Relaxed structures from a DFT study of a free-standing (11-20) film of 6 cation layers cut from α (corundum, R-3c) Al2O3; indexed on a 4.8 × 4.8 × 13.0 Å cell, bare

They can include metastable forms, forms that only their symmetry keeps from distorting, and reference structures, such as a clean host or a free molecule. Many lattices were held, and may come from another functional. Learned potentials proposed many of the starting structures, and made any amorphous part.

A film (24 Al and 36 O atoms), relaxed in r2SCAN+rVV10:
60
Lattice="5.1177 0 0 0.7097 6.946 0 0 0 27.6" pbc="T T F"
O 0.681 0.089 7.017
O 2.919 4.333 6.981
O 5.197 2.728 7.076
Al 1.787 3.031 7.577
Al 4.555 1.044 7.793
Al 2.397 5.909 7.788
Al 4.504 4.247 7.893
O 4.28 6.159 8.226
O 2.849 1.844 8.388
O 1.075 4.313 8.636
O 5.129 1.55 9.418
O 3.65 4.085 9.554
O 2.247 6.259 9.598
Al 3.702 2.364 10.177
Al 4.023 5.889 10.155
Al 1.4 0.971 10.312
Al 1.788 4.505 10.28
O 3.204 0.647 10.913
O 1.878 2.742 10.901
O 5.439 5.214 11.145
O 2.873 5.161 11.716
O 0.655 0.641 11.939
O 4.433 2.76 11.875
Al 3.976 1.01 12.603
Al 1.093 2.423 12.607
Al 4.32 4.469 12.594
Al 1.436 5.886 12.636
O 0.997 4.12 13.332
O 4.757 6.248 13.325
O 2.536 1.722 13.514
O 5.095 1.722 14.085
O 3.556 4.12 14.268
O 2.198 6.248 14.275
Al 1.417 1.01 14.997
Al 3.652 2.423 14.993
Al 1.761 4.469 15.005
Al 3.995 5.886 14.963
O 3.214 0.641 15.661
O 1.874 2.76 15.724
O 5.431 5.161 15.883
O 2.88 5.214 16.454
O 0.645 0.648 16.687
O 4.437 2.743 16.699
Al 3.959 0.971 17.288
Al 4.347 4.505 17.32
Al 1.143 2.364 17.422
Al 1.464 5.889 17.445
O 1.091 4.085 18.045
O 4.806 6.259 18.002
O 2.571 1.55 18.182
O 3.634 4.314 18.964
O 0.29 1.844 19.212
O 1.721 6.159 19.373
Al 1.945 4.248 19.707
Al 1.995 1.044 19.807
Al 4.955 5.909 19.812
Al 4.346 3.031 20.023
O 2.638 2.729 20.524
O 3.239 0.09 20.583
O 5.478 4.333 20.619
